Simulation summary

We ran HISS+SOC on LiMgCl₂Br (100) (#11) (12.5 Å thick layer) and found that its electron affinity is 2.0 eV.